Calculated properties

Ba3PbN (space group P6_3/mmc) by r2SCAN meta-GGA → rigidity modulus 6 GPa, Young's modulus of elasticity 18 GPa
D022 TaPd3 (space group I4/mmm), neutral Pd vacancy by DFT-LDA → ΔM_tot per vacancy 0.00 μ_B